1. silicon (100)-(2×1) with a single chlorine on each dimer atom, etch step (*Si)GeCl3 + Cl(g) → *Si• + GeCl4(g) (Cl• breaking the last Ge-Si back bond, from the Ge side; once the site has reacted with 2 Cl2; Ge in place of the reacting Si atom), 1.18 nm² cell: transition-state theory on HSE06-D3(BJ)//r2SCAN+rVV10 with a ωB97M-V cluster correction (remark: r2SCAN+rVV10 missed its lab check on barriers; a lower path may exist; includes the strain of a crowded layer; semilocal DFT tends to lower or remove radicals' barriers; without the halogen atom's spin-orbit coupling) log10(rate/s⁻¹) per free site, from the gas at 1 Torr and 25 °C -2.0, log10(rate/s⁻¹) per free site, from the gas at 1 Torr and 250 °C 0.6, log10(rate/s⁻¹) per free site, from the gas at 1 Torr and 600 °C 2.1